The B step edge (close-packed, triangular microfacet) on the (111) face of Ir (iridium) (Fm-3m) (average over 9-fold coordinated Ir atoms (neighbors within 3.25 Å) on the stepped (221) surface with 7.8 Å wide terraces and unreconstructed single-layer steps) was studied in DFT-PBEsol, where its displacement Δz from the ideal bulk site along the outward normal of the vicinal surface equals -0.07 Å, its average change from bulk in the lengths of bonds to neighboring atoms equals -1.2 % and its mean energy of the filled d states (EF set to zero) equals -3.27 eV.